Simulation summary

| crystal | case | theory | remark | singlet–triplet electronic energy gap (E_T − E_S) [eV] |
|---|---|---|---|---|
| gaseous Co(CF3)(CO)3 | name: tricarbonyl(trifluoromethyl)cobalt | B2GP-PLYP-D3(BJ)//ωB97X-D3(BJ) | a ground state's spin is unsure | 0.80 |